Simulation summary

Task: estimate the DFT-HSE06 result for a bismuth dopant on a selenium site in MgCd2SSe2 [Cmc2_1, No. 36] (1 out of 12).
Answer: cell parameter a 12.76 angstrom, b 7.376 angstrom, c-axis lattice parameter 6.956 angstrom, average bond length at the dopant site (4 nearest neighbors) 2.869 angstrom and per-atom volume change ΔV/V_0 1.819 %

Task: estimate the SCAN result for an antimony dopant on a silicon site in A15 trichromium silicide (1 out of 8).
Answer: density of states within about 0.4 eV of the Fermi energy 0.680 states/eV per atom

Q: What does r²SCAN+rVV10 give for Mn substituting for Cu in Cu6SnWSe8 [F-43m] (1 in 24)?
A: The net magnetic moment of the simulation cell (spin only) is 4 μB and the highest spin magnetic moment among all atomic sites is 3.987 μB.

Q: What does N12 give for In2CuAu3Sn3(11-20) [P3m1, No. 156] (9.2 Å thick layer) (remark: doubtful: it includes the strain energy of another functional's geometry)?
A: The specific surface energy is 0.48 J m⁻².

Q: What does DFT-PBEsol give for Sc5RhAg4(101) [P4/mmm, No. 123] (6.5 Å thick layer) (remark: doubtful)?
A: The density of states within about 0.2 eV of the Fermi energy is 1.026 states/eV per atom.

Q: What does HSE06+D3 give for a sheet of Nb2Mo2O11 [R-3m, No. 166] (layer count 2)?
A: The ionization energy is 9.84 eV.

Q: What does DFT-r2SCAN give for KZnP(11-20) [P-6m2, No. 187] (10.1 Å thick layer)?
A: The calculated min. direct gap is 1.401 eV.

Task: estimate the DFT-r2SCAN result for a calcium dopant on a strontium site (site 1 of 2) in Sr3Zr2RuO9 [P4/mmm, No. 123] (1 out of 6).
Answer: substitution energy 0.68 eV

Task: estimate the N12 result for Pb substituting for Ag in Ag2MnSnS4 [I-42m] (1 in 8).
Answer: net magnetic moment of the simulation cell (spin only) 19 μB and highest spin magnetic moment among all atomic sites 4.052 μB

Task: estimate the PET-OMat-S (machine-learned potential) result for HfNiSi2(100) [P4/nmm, No. 129] (11.0 Å thick layer).
Answer: specific surface energy 1.86 J m⁻²

Q: What does DFT-r2SCAN give for Cd3Se2Te [Fdd2, No. 43]?
A: The ΔE_f is -0.69 eV atom⁻¹.

Task: estimate the DFT-r2SCAN result for an arsenic dopant on an oxygen site (next to 1 O) in LuO2 [C2/m, No. 12] (1 out of 16).
Answer: net magnetic moment of the simulation cell (spin only) 1 μB and highest spin magnetic moment among all atomic sites 0.152 μB

Task: estimate the DFT-HSE06 result for a neutral selenium vacancy defect (next to 1 Cu and 1 Se) in CsCuSe4 [P2_12_12_1, No. 19] (48-atom supercell).
Answer: calculated max. energy gap near E_F 1.300 eV and calculated occupied-unoccupied gap 1.300 eV

Task: estimate the DFT (LDA) result for the (100) surface of WFePt2 [I4/mmm] (7.5 Å film).
Answer: workfunction 5.39 eV

Q: What does vdW-DF give for a sheet of Zr3VSe8 [R-3m, No. 166] (layer count 2)?
A: The workfunction is 5.77 eV.

Task: estimate the DFT-HSE06 result for Na2Li2CaBi2(11-20) [R-3m, No. 166] (12.3 Å thick layer).
Answer: ionization energy 4.00 eV

Task: estimate the DFT-r2SCAN result for Y2IrRh [P4/mmm].
Answer: density of states within about 0.4 eV of the Fermi energy 0.406 states/eV per atom

Q: What does DFT-r2SCAN give for the (110) surface of MgZr4Rh5 [P4/mmm] (9.2 Å film)?
A: The density of states within about 0.2 eV of the Fermi energy is 0.522 states/eV per atom.

Q: What does SevenNet-0 (machine-learned potential) give for ordered InTa0.5Nb0.5O4 [P2, No. 3]?
A: The ΔE_f is -2.30 eV atom⁻¹.

Q: What does DD-r²SCANH give for a neutral arsenic vacancy defect in monazite-type lanthanum arsenate (24-atom supercell)?
A: The calculated max. energy gap near E_F is 4.781 eV, the calculated occupied-unoccupied gap is 4.781 eV, the net magnetic moment of the simulation cell (spin only) is 1 μB and the highest spin magnetic moment among all atomic sites is 0.395 μB.

Q: What does DFT-PBEsol give for the (11-20) surface of Nb2C [P-3m1] (6.2 Å film)?
A: The workfunction is 3.42 eV.

Q: What does r²SCAN+D3(BJ) give for Zr3SnSe6Te2 [P1, No. 1]?
A: The density of states within about 0.4 eV of the Fermi energy is 0.226 states/eV per atom.

Task: estimate the DFT-r2SCAN result for LaYCrN4 [P2_1/m, No. 11].
Answer: ΔE_f -1.33 eV atom⁻¹

Q: What does DFT-PBEsol give for a (11-20)-oriented surface of calcium zinc oxysulfide (CaZnOS) [P6_3mc, No. 186] (3.7 Å thick layer)?
A: The specific surface energy is 0.70 J m⁻².